Simulation summary

When O on C's site with added H near the interface of nitrided SiO2 on the polar faces of 4H-SiC (d = 3.3 Å into 4H-SiC, interface 1, 4H-SiC (0001) (Si face)/nitrided SiO2) is calculated with DFT-HSE06 (remark: one site in one model; a metastable level; this method missed its lab check), the transition level above valence band of 4H-SiC (+3/+2) is 1.59 eV.
We ran harmonic transition-state theory on r2SCAN+rVV10//rev-vdW-DF2 on the reaction Al(CH3)3Br* → Al(CH3)2Br* + CH3* on Al-terminated D023-ZrAl3(110) (remark: the same calculation in rev-vdW-DF2 missed its lab check on barriers; further bonds break past the saddle) and found that its log10 of the forward rate constant in s⁻¹ (200 °C) is 8.0, its log10 of the forward rate constant in s⁻¹ (300 °C) is 8.7, its log10 of the forward rate constant in s⁻¹ (400 °C) is 9.2 and its log10 of the backward rate constant in s⁻¹ (300 °C, per site at unit coverages) is 3.2.
When an O atom (bonded to 3 Ga; 3.15 Å from the defect) at an O vacancy holding two H (charge +2; as one H on metal and a hydroxyl; the missing O was bonded to 3 Ga; nearest metals Ga at 1.8 Å, Ga at 1.9 Å, Ga at 2.3 Å, Ga at 3.0 Å and Ga at 3.7 Å) in Ga2O3 with an amorphous structure is calculated with DFT-r2SCAN (remark: not checked against measurements; a learned potential made the glass; without the cell's charged background, about 0.2 eV higher per unit of positive charge; with the core hole its sign may differ), the initial-state O 1s binding-energy shift (relative to its element's mean in the defect-free film) is 0.34 eV and the initial-state O 1s binding-energy shift (relative to the same atom without the defect) is 0.16 eV.
When the transition state in the aqueous oxidation of the Si-Si bond of Si(SiH3)3-SiH3 (a cluster model of silicon) by H2O2 with HCl (3 further explicit waters, etchant at 1 mol/L, its parts already together, one-step oxidation; at this point: 2 Si-O bonds form, Si-Si breaks, O-O breaks and 2 H transfers) is calculated with B3LYP-D4/C-PCM, the Si-Si distance (bond to the leaving group) is 2.424 Å, the magnitude of the imaginary frequency is 435 cm-1, the Si-O distance (forming bond) is 2.666 Å and the angle between the forming bond and the bond to the leaving group is 44 degrees.
We ran HSE06 on r2SCAN geometries on an O atom (bonded to 1 In, 1 Ga and 2 Zn; 3.05 Å from the defect) at an O vacancy with one H 3.0 Å away (charge -1; as H on metal; the missing O was bonded to 1 In and 2 Zn; the metals nearest to the vacant site are In at 1.5 Å, Zn at 1.7 Å, Zn at 2.6 Å, Ga at 3.1 Å and Zn at 3.1 Å) in amorphous In-Ga-Zn oxide (In:Ga:Zn = 1:1:4) (remark: such values missed their lab check; a learned potential made the glass; metals trap two of the electrons, and in HSE06 such forms are almost never as stable as charge +1) and found that its quadrupole coupling C_Q of ¹⁷O is -2.18 MHz.
When Sc(Hf) in tetragonal Hf1 O4 Si1 [I4_1/amd, #141] (charge 0, spin 1/2, about C1 symmetry, nucleus: Sc with 8 O at 2.08 to 2.71 Å, part of the defect, 2.71 Å from the atom with the most spin) is calculated with r2SCAN on HSE06 geometries (remark: transition-metal guests' couplings missed their lab check; a lower, rearranged state exists), the isotropic ⁴⁵Sc hyperfine coupling a is -7.04 MHz and the axial ⁴⁵Sc hyperfine coupling b (A∥ = a + 2b) is 0.95 MHz.
We ran transition-state theory on PBEsol with r2SCAN+rVV10's prefactor on an isolated Ni adatom on Au(100) (remark: the same calculation in r2SCAN+rVV10 missed its lab check on barriers) and found that its rate per path of hopping in the easiest direction (25 °C) is 7.2e-08 s⁻¹, its rate per path of hopping in the easiest direction (100 °C) is 0.00069 s⁻¹, its rate per path of hopping in the easiest direction (250 °C) is 24 s⁻¹ and its rate per path of hopping in the easiest direction (400 °C) is 7700 s⁻¹.
When a 5-atom Pt cluster on the bare RuO2(110) surface (prior to any reaction with the substrate) is calculated with DFT-PBEsol (remark: the same calculation in r2SCAN+rVV10 missed its lab check; the slab's magnetism may be an artefact), the energy of the heaped or upright form less the flat-lying form is -0.81 eV.
We ran RPBE//r2SCAN+rVV10 on the reaction La* + 3 Cl* + 3 H2O(g) → La vacancy + La(OH)3(g) + 3 HCl(g) at a top La atom (originally bonded to 8 Cl) on LaCl3(10-10) (surface unit cell of 1.96 nm²) (remark: r2SCAN+rVV10 missed its lab check on which materials etch) and found that its overall reaction energy per atom removed is 4.12 eV.
We ran r2SCAN ΔSCF on r2SCAN+rVV10 geometries on an O atom (in C3H9O3Ti; bonded to C and Ti; one of 2 alike) of the adsorbed product of the step O-H* + Ti(OMe)4 → O-Ti(OMe)3* + MeOH on hydroxylated anatase TiO2(001) slab with 4.7 terminally bound OH per nm² of surface (coverage 0.78 × 10¹⁴ cm⁻²) (remark: its lab check passed, but had no case like this; the real surface's full reconstruction is left out; the product may have lower forms) and found that its core-level O 1s binding energy (from the vacuum level of the adsorbate-free surface, calibrated to one measured line) is 537.03 eV, its core-level O 1s binding-energy shift (relative to the substrate's own line) is 1.38 eV, its initial-state part of the O 1s shift (relative to the substrate's own line) is 0.24 eV and its final-state (screening) part of the O 1s shift (relative to the substrate's own line) is 1.14 eV.
When an F atom (bonded to C, and to Si of the surface) of intact adsorbed hexafluorobutadiene on clean β-Si3N4(0001) surface (coverage 0.67 × 10¹⁴ cm⁻²) is calculated with r2SCAN ΔSCF on r2SCAN+rVV10 geometries (remark: its lab check passed, but had no case like this; the surface is metastable, as it has a lower form; at best metastable, as a reacted form is lower; less sure, as electrons probably drifted into a level that the hole pulls down), the core-level F 1s binding energy (from the vacuum level of the adsorbate-free surface, calibrated to one measured line) is 695.32 eV.
We ran PBEsol on HSE06 geometries on a Si dangling bond (backed by two Ge and one O) with Al in place of the Si (charge 0; 0.7 Å into the Si0.75Ge0.25 from the Si0.75Ge0.25/SiO2 interface at the channel's lower face; nearest its centre are Al at 0.0 Å, O at 1.7 Å and Ge at 2.4 Å) in a stack of Si0.75Ge0.25(001) channel strained to Si with HfO2/SiO2 as gate dielectric (remark: atoms' shifts narrowly missed their lab check; one small model of the interface; the alloy is an ordered stand-in) and found that its initial-state O 1s binding-energy shift caused by the defect (one atom 1.7 Å from the defect's centre) is -0.49 eV, its initial-state Ge 2p binding-energy shift caused by the defect (mean over 2 atoms 2.4 Å from the defect's centre) is -0.10 eV, its initial-state Si 2p binding-energy shift caused by the defect (one atom 3.0 Å from the defect's centre) is -0.19 eV, its initial-state Si 2p binding-energy shift caused by the defect (one atom 3.4 Å from the defect's centre) is 0.06 eV, its initial-state Si 2p binding-energy shift caused by the defect (one atom 3.6 Å from the defect's centre) is 0.02 eV and its initial-state Si 2p binding-energy shift caused by the defect (one atom 3.9 Å from the defect's centre) is -0.01 eV.
When gaseous Mo(C4H6)(CO) (name: (butadiene)(carbonyl)molybdenum) is calculated with binary-encounter-Bethe (BEB) theory on G0W0 levels//ωB97X-D3(BJ) (remark: not checked against measurements), the peak total electron-impact ionization cross section is 21.6 Å² and the electron energy at the peak of the ionization cross section is 70 eV.
When a nearest-neighbor C(B)–V(B) pair in h-BN (at the measured lattice, charge -1, spin 1/2, about Cs symmetry, nucleus: B with 3 N at 1.39 to 1.50 Å, 1.39 Å from the atom with the most spin) is calculated with DFT-HSE06 (remark: in a test radical the isotropic part was over 25% off the all-electron value), the principal ¹¹B hyperfine value (smallest in size) is 1.13 MHz, the principal ¹¹B hyperfine value (middle in size) is -1.73 MHz, the principal ¹¹B hyperfine value (largest in size) is 15.8 MHz and the core-polarization part of the isotropic ¹¹B hyperfine coupling is 0.21 MHz.
We ran r2SCAN+rVV10 on Mg/Si co-substituted AlN in the layered hexagonal phase, kept flat, with cation-site fractions of 16.7% and 16.7%, respectively (on a wurtzite-phase (0001) template at -1% epitaxial strain, single quasirandom Al32Mg8Si8N48 supercell) and found that its effective coordination number of N is 3.3 and its mean bond length of N is 1.792 Å.
We ran DFT-r2SCAN on a nearest-neighbor Y(Sn)–Y(Sn) pair in α-SnO [P4/nmm, #129] (in the q = +2 charge state) and found that its Bader charge of O (one atom 0.9 Å from the defect's centre) is -1.41 e, its Bader charge of Sn (one atom 1.7 Å from the defect's centre) is 1.32 e, its Bader charge of O (one atom 2.1 Å from the defect's centre) is -1.33 e, its Bader charge of O (one atom 3.0 Å from the defect's centre) is -1.31 e, its Bader charge of O (one atom 3.1 Å from the defect's centre) is -1.34 e and its Bader charge of O (one atom 3.3 Å from the defect's centre) is -1.34 e.